[SCAN+rVV10] tetragonal Ru2GeZn (P4/mmm, #123): formation energy per atom = -0.15 eV/atom
[GW (G₀W₀@HSE06)] tetragonal CdSiP2 (cadmium silicon phosphide) (I-42d, #122), 1 GPa: calculated minimum direct band gap = 2.024 eV; vs experimental value: CdSiP2 (chalcopyrite, I-42d) at ambient pressure: smallest direct gap = 2.75 eV (300 K, A, B, C transitions unresolved, electroreflectance)
[HSE] orthorhombic Al3BSb4 (Pmm2, #25): calculated energy band gap = 0.82 eV
[r2SCAN+SOC] orthorhombic CsRbPdCl4 (Pmmm, #47): atomic volume = 35.2 Å^3/atom